{"formula": "surface decomposition of CH₃C(CH₂)NCHC* to CH₃C(CH)NCHC* + H* on the Si termination of CoSi₂(111)", "xc": "optB88-vdW//rev-vdW-DF2", "remark": "the same calculation in rev-vdW-DF2 missed its lab check", "activation energy from the adsorbed reactant [eV]": 0.25}
{"formula": "dissociation of adsorbed CHCHCHCHCH into adsorbed CHCHCHCHC and H on Rh(111)", "xc": "RPBE//rev-vdW-DF2", "activation energy from the adsorbed reactant [eV]": 0.37}
{"formula": "dissociation of adsorbed MoOBr₄ into adsorbed MoOBr₃ and Br on Mo(321)", "xc": "rev-vdW-DF2", "remark": "this method missed its lab check", "activation energy from the adsorbed reactant [eV]": 0.02, "TS energy vs. gas-phase reactant [eV]": -6.58}
{"formula": "elementary step SiF₃I* + * → SiF₂I* + F* on C54-TiSi₂(111) with Si termination", "xc": "RPBE//rev-vdW-DF2", "remark": "a lower path, on which other bonds change too, may exist; only an estimate, as no saddle converged; the reactant is unbound in this method, so this means little", "activation energy from the adsorbed reactant [eV]": 0.94}
{"formula": "reaction Ru(CO)* → Ru* + CO* on Ru/Si-terminated CsCl-type RuSi(110)", "xc": "optB88-vdW//rev-vdW-DF2", "remark": "the same calculation in rev-vdW-DF2 missed its lab check", "activation energy from the adsorbed reactant [eV]": 0.52}
{"formula": "reaction Ni(CH3CH(CH3)NCHCHNC(CH3)CH3)(iPr-dad)* → Ni(iPr-dad)* + CH3CH(CH3)NCHCHNC(CH3)CH3* on Al/Ni-terminated NiAl(110)", "case": "iPr-dad: 1,4-diisopropyl-1,4-diazabutadiene", "xc": "r2SCAN+rVV10//rev-vdW-DF2", "remark": "the same calculation in rev-vdW-DF2 missed its lab check; the barrier may be far too high, as the path may not begin at the reactant's lowest pose", "activation energy from the adsorbed reactant [eV]": 1.00}
{"formula": "reaction AlI* → Al* + I* on the Al/Co-terminated CoAl(110) surface", "xc": "r2SCAN+rVV10//rev-vdW-DF2", "remark": "the same calculation in rev-vdW-DF2 missed its lab check; an earlier saddle may be higher; the slab's lower magnetic state isn't used", "activation energy from the adsorbed reactant [eV]": 0.50, "TS energy vs. gas-phase reactant [eV]": -3.11}
{"formula": "dissociation of H from adsorbed SiH₂OC(CH₃)(CHC(CH₃)(O)), leaving SiHOC(CH₃)(CHC(CH₃)(O))* with H* also adsorbed, at Co(0001)", "xc": "RPBE//rev-vdW-DF2", "remark": "the barrier may be far too high, as the path may not begin at the reactant's lowest pose", "activation energy from the adsorbed reactant [eV]": 0.21}
{"formula": "bond-breaking step that turns adsorbed CNH into adsorbed CN plus hydrogen adatom on Ni/Si-terminated NiSi(111)", "xc": "optB88-vdW//rev-vdW-DF2", "remark": "the same calculation in rev-vdW-DF2 missed its lab check", "activation energy from the adsorbed reactant [eV]": 1.16}
{"formula": "the reaction cyclo[CH(CH2CH3)CH2CH2CH2CH2]* → cyclo[C(CH2CH3)CH2CH2CH2CH2]* + H* on Ru(10-11)", "xc": "RPBE//rev-vdW-DF2", "remark": "the reactant is unbound in this method, so this means little", "activation energy from the adsorbed reactant [eV]": 1.03}
{"formula": "surface reaction C₂H₆(ads) → 2 CH₃(ads) on the Si-terminated (210) face of HfSi (lattice parameters b < c < a)", "xc": "r2SCAN+rVV10//rev-vdW-DF2", "remark": "the same calculation in rev-vdW-DF2 missed its lab check", "activation energy from the adsorbed reactant [eV]": 2.69, "TS energy vs. gas-phase reactant [eV]": 2.21}
{"formula": "surface decomposition of HCO* to CO* + H* on the Si termination of Mo₃Si(110)", "xc": "optB88-vdW//rev-vdW-DF2", "remark": "the same calculation in rev-vdW-DF2 missed its lab check; the saddle is mainly another motion than the bond's breaking", "activation energy from the adsorbed reactant [eV]": 0.48}
{"formula": "the reaction Ti(HI)N* → TiN* + HI* on N/Ti-terminated TiN(100)", "xc": "rev-vdW-DF2", "remark": "this method missed its lab check; the top lies below the separated reactants or products", "activation energy from the adsorbed reactant [eV]": 0.33}
{"formula": "HCl(ads) → Cl(ads) + H(ads) over Ir(111) at 5.8 nm⁻² CO precoverage", "case": "A = 1.03 nm²", "xc": "r2SCAN+rVV10//rev-vdW-DF2", "remark": "the same calculation in rev-vdW-DF2 missed its lab check on clean surfaces' barriers", "activation energy from the adsorbed reactant [eV]": 0.03, "reverse activation energy relative to the separately adsorbed products [eV]": 1.15}
{"formula": "the reaction CHNH2* → CNH2* + H* on Al-terminated Al3Ta(110)", "xc": "RPBE//rev-vdW-DF2", "remark": "the top lies below the separated reactants or products", "activation energy from the adsorbed reactant [eV]": 0.78}
{"formula": "HI* → H* + I* on Si-terminated TaSi₂(101̄2)", "xc": "r2SCAN+rVV10//rev-vdW-DF2", "remark": "the same calculation in rev-vdW-DF2 missed its lab check", "activation energy from the adsorbed reactant [eV]": 0.04, "TS energy vs. gas-phase reactant [eV]": -0.30}